Calculated properties

monoclinic HfO2 [P21/c], N on O's site next to Sn on Hf's site, charge 0, spin 1/2, on the O site with 3 Hf at a mean 2.08 Å, about C1 symmetry, nucleus: O with 3 Hf at 2.03 to 2.14 Å, 2.87 Å from the atom with the most spin by HSE06 hybrid DFT (remark: this charge is never the stable one) → isotropic ¹⁷O hyperfine coupling a -6.96 MHz, axial ¹⁷O hyperfine coupling b (A∥ = a + 2b) -4.42 MHz, quadrupole coupling eQVzz/h of ¹⁷O -0.73 MHz, field-gradient asymmetry η 0.61, net spin on the atom (in its Voronoi cell) 0.026 electrons, net s spin on the atom (in its PAW sphere) 0.001 electrons
gas-phase ion-pair formation e⁻ + Mg(SiMe3)Cl → MgCl⁻ + SiMe3⁺ + e⁻ by PBE0-D3(BJ)//ωB97X-D3(BJ) (remark: not checked against measurements) → thermochemical threshold energy at 0 K 7.04 eV
cubic ZnS (F-43m) with Ga on 1.56% of the Zn sites (4.0×10²⁰ cm⁻³), periodic array of neutral dopants, at the undoped r2SCAN lattice, no spin-orbit coupling by LAK on r2SCAN geometries (remark: not checked against measurements) → calculated mean energy of the majority-spin impurity band in the gap (above the valence band edge) 2.70 eV, calculated bottom of the majority-spin impurity band in the gap (above the valence band edge) 2.55 eV, calculated top of the majority-spin impurity band in the gap (above the valence band edge) 2.74 eV, filling of the majority-spin impurity band in the gap 100 %, share on Ga of the majority-spin impurity band in the gap 40 %, share on Ga's neighbors of the majority-spin impurity band in the gap 46 %
bulk diffusion of N in fcc Ir by r2SCAN meta-GGA (remark: this method missed its lab check) → migration barrier of the interstitial N 2.26 eV
ordered Hf₀.₅Zr₀.₅O₂ [Pc, no. 7], Sb on the Hf site (Sb(Hf)), N↑ − N↓ equivalent to 1 μB at q = 0 and 0 μB at q = -1 by r2SCAN meta-GGA (remark: one charge is never the lowest (negative U); such values missed their lab check) → emission width at 0 K (electron capture at charge 0) 0.55 eV
interstitial N at the coincidence interface of Si-terminated CoSi2(111) with two sheets of graphene, one solute atom per 1.10 nm², matched at 3:7 surface cells, rotated by 10.9°, graphene strained by 0.1% and 0.1% by r2SCAN+rVV10 (remark: not checked against measurements; an idealized interface, with no sites tried inside the graphene) → free-surface segregation energy from its most stable form, which pushes one Co off its site into an interstice, in bulk CoSi2 (negative if bound) (solute on the CoSi2 fracture surface) -1.20 eV
the aqueous cleavage of the Si-Si bond of SiH2(SiH3)-SiH3 (a cluster model of silicon) by water, 4 further explicit waters, in pure water, an alternative to the lowest path found, direct path with no adduct by DLPNO-CCSD(T)/CBS//B3LYP-D4 plus ωB97M-V/SMD solvation (remark: this method missed its lab check) → Gibbs energy barrier at 25 °C (largest rise from the reactants or any minimum reached first) 148.2 kJ/mol
O₂* on tmm-precovered Ru(101̄5) (2.2 tmm/nm²), 1.35 nm² cell, tmm: trimethylenemethane by RPBE//rev-vdW-DF2 (remark: the same calculation in rev-vdW-DF2 missed its lab check on clean surfaces; the layer rearranges into a lower form than its reference; an adsorbed state may be short-lived; it may split as it lands; the search may have missed a lower arrangement of the layer) → adsorption energy (negative if bound) -2.35 eV